Computed values

With PBEsol ΔSCF on r2SCAN+rVV10 geometries, we obtain for a surface Hf atom (bonded to 6 O, and to O of the adsorbate; 1.1 Å below the adsorbate-free surface's top heavy atom; one of 2 alike) beside intact adsorbed CO2 on monoclinic HfO2(001) hydroxylated to 7.6 bridged OH groups/nm² (areal coverage of 0.95 per square nanometer) (remark: its lab check passed, but had no case like this; its calibration, in a metal, may not carry over; a bond of the surface opens; less sure for a transition metal in a compound) a Hf 4f7/2 core-level binding energy (CLBE, from the surface's pre-adsorption vacuum level, aligned to one measured peak) of 21.20 eV.